Simulation summary

## P4O3S6 (P21/m), (110) surface
r2SCAN+rVV10 results
surface energy γ: 0.14 J/m2

## CrO6SbTh (10-13) (P-31c)
r2SCAN+U results
surface energy γ: 1.51 J/m2

## eta-CCr3Nb3 (311), no spin
DFT (r2SCAN) results
surface energy γ: 3.21 J/m2

## K (Im-3m), (310) surface
DFT (r2SCAN) results
surface energy γ: 0.13 J/m2
measured: K (Im-3m): mean surface energy 0.12 J/m²

## AsP3Sn2Zn2 (201) (C2)
DFT (r2SCAN) results
surface energy γ: 0.84 J/m2

## C8Hf15N8Nb (10-1) (P1)
DFT (r2SCAN) results
surface energy γ: 2.64 J/m2

## BrLuO3Ti (001) (C2/m)
DFT (r2SCAN) results
surface energy γ: 0.19 J/m2

## F3MgTl (10-11) (P63/mmc)
DFT (r2SCAN) results
surface energy γ: 0.56 J/m2

## AgMgY (0001) (P-62m)
DFT (r2SCAN) results
surface energy γ: 1.07 J/m2

## O3YZr (11-1) (C2)
DFT (r2SCAN) results
remark: may be polar
surface energy γ: 1.17 J/m2

## Sr14Sn3As12 (R3), (10-11) surface
DFT (r2SCAN) results
surface energy γ: 0.69 J/m2

## ordered Hg0.75Zn0.25Te (110) (I-42m)
DFT (r2SCAN) results
surface energy γ: 0.19 J/m2

## LuNbO6Sr2 (11-1) (P21/c)
DFT (r2SCAN) results
surface energy γ: 1.21 J/m2

## P2Pd2Zr (10-11) (P-3m1)
DFT (r2SCAN) results
surface energy γ: 0.80 J/m2

## Rb2TaNiSe4 (C2/c), (10-1) surface
r2SCAN+rVV10 results
surface energy γ: 0.23 J/m2

## InNbO4 (C2/m), (010) surface
DFT (r2SCAN) results
surface energy γ: 0.82 J/m2

## AgGaTe3Zn (150) (C2221)
r2SCAN+rVV10 results
surface energy γ: 0.49 J/m2

## Cu2ZnSiTe2Se2 (Fmm2), (001) surface
r2SCAN+rVV10 results
surface energy γ: 0.54 J/m2

## AgCu16Ge7Mg8Te32 (001) (I-42m)
r2SCAN+rVV10 results
surface energy γ: 0.52 J/m2

## pyrochlore La2O7Zr2 (211)
DFT (r2SCAN) results
surface energy γ: 1.71 J/m2

## S2SeZr2 (001) (C2/m)
DFT (r2SCAN) results
surface energy γ: 0.57 J/m2

## orthorhombic CaO3V (121)
DFT (r2SCAN) results
surface energy γ: 1.09 J/m2

## Hf3InRu4 (321) (Im-3m)
DFT (r2SCAN) results
surface energy γ: 2.57 J/m2

## Co24Ir7MgSc16 (20-1) (C2/m)
DFT (r2SCAN) results
surface energy γ: 1.91 J/m2

## ε-Ag3Sn (001)
DFT-PBEsol results
surface energy γ: 0.76 J/m2

## double perovskite MgNd2O6Ti (111)
DFT (r2SCAN) results
surface energy γ: 1.34 J/m2

## CTh2 (211) (Fd-3m)
DFT (r2SCAN) results
surface energy γ: 1.14 J/m2

## In2SnTe (11-26) (R3m)
r2SCAN+rVV10 results
surface energy γ: 0.44 J/m2

## N4Sc2Zr3 (10-12) (P-3m1)
DFT-PBEsol results
surface energy γ: 1.77 J/m2

## Cd11Mg4Te16Zn (321) (I-42m)
DFT (r2SCAN) results
surface energy γ: 0.44 J/m2

## GeNiTa2 (11-2) (P21/m), no spin
DFT (r2SCAN) results
surface energy γ: 2.00 J/m2

## As3Se4 (01-18) (R-3m)
r2SCAN+D4 results
surface energy γ: 0.14 J/m2